Calculated properties

* Yb3Ga8 (space group Immm, #71): r2SCAN meta-GGA partial DOS of Yb 5d states at E_F per eV and Yb atom 0.43, partial DOS of Yb 4f states at E_F per eV and Yb atom 0.99, partial DOS of Ga 4s states at E_F per eV and Ga atom 0.025, partial DOS of Ga 4p states at E_F per eV and Ga atom 0.23